DFT results

| crystal | space group | method | result |
|---|---|---|---|
| trigonal AlSF | P3m1, No. 156 | rVV10 | hole conductivity effective mass (directional harmonic mean) 1.890 m_e |
| trigonal MgCdZn$_2$Te$_4$ | P3m1, No. 156 | DFT-PBEsol | hole conductivity effective mass (directional harmonic mean) 0.250 m_e; shear modulus (VRH average) 16.06 GPa; Young's modulus E in the Hill approximation 42.85 GPa; elastic stiffness coefficient c$_{11}$ 65.26 GPa; elastic stiffness coefficient c$_{12}$ 32.54 GPa |